First-principles data

We ran harmonic transition-state theory on RPBE//rev-vdW-DF2 on the reaction MoO2Cl2* + Si* → MoO2Cl* + SiCl* on Si-terminated tetragonal MoSi2(112) (remark: the surface itself rearranges) and found that its log10 of the forward rate constant in s⁻¹ (200 °C, per site at unit coverages) is 7.2, its log10 of the forward rate constant in s⁻¹ (300 °C, per site at unit coverages) is 8.2, its log10 of the forward rate constant in s⁻¹ (400 °C, per site at unit coverages) is 8.9 and its log10 of the backward rate constant in s⁻¹ (300 °C, per site at unit coverages) is 1.5.

When Mo((CH3)3CN)* → Mo* + (CH3)3CN* on Mo(110) is calculated with harmonic transition-state theory on r²SCAN+rVV10//rev-vdW-DF2 (remark: the same calculation in rev-vdW-DF2 missed its lab check on barriers; a bond is so stretched that an adsorbate may be little more than its pieces; a ligand is bound by another atom than usual; the saddle has no imaginary mode on a rigid slab; the barrier may be far too high, as the path may not begin at the reactant's lowest pose), the log10 of the forward rate constant in s⁻¹ (200 °C) is 6.8, the log10 of the forward rate constant in s⁻¹ (300 °C) is 7.8 and the log10 of the forward rate constant in s⁻¹ (400 °C) is 8.5.